Task: estimate the DFT-HSE06 result for Ba2Mg4Bi3Sb in P3m1.
Answer: cell volume per atom 33.7 Å³/atom

Q: What does r2SCAN+rVV10 give for tetragonal YH in P4₂/mmc, No. 131?
A: The cell volume per atom is 17.2 Å³/atom.